First-principles data

Er₄Pt₃Ga (Pmm2) by r2SCAN (remark: 4f moments left out) -> net magnetic moment 0.00 μB/atom
Sc4SeS4 (C2/m) by r2SCAN -> net magnetic moment 0.00 μB/atom